Computed values

DFT (r2SCAN) run on amorphous gallium zinc oxide with an atomic Ga:Zn ratio of 5:1, Ga atom (bonded to 4 O; 2.39 Å from the defect) at interstitial H (charge -1; as a hydroxyl; nearest metals Ga at 2.4 Å, Ga at 2.6 Å, Zn at 2.6 Å, Ga at 2.7 Å and Zn at 2.9 Å) (remark: such values missed their lab check; a learned potential made the glass; metals trap two of the electrons; includes a lasting rearrangement of the glass) finished: ⁷¹Ga quadrupole coupling C_Q (eQV_zz/h) = 14.3 MHz, asymmetry parameter of the nuclear quadrupole interaction = 0.65
HSE06 on r2SCAN geometries run on amorphous indium gallium zinc oxide with an atomic ratio of In:Ga:Zn = 1:4:1, Ga atom (bonded to 5 O at 1.87 to 2.20 Å), defect-free, quenched sample 8 (remark: such values missed their lab check; a learned potential made the glass) finished: ⁷¹Ga quadrupole coupling C_Q (eQV_zz/h) = 23.0 MHz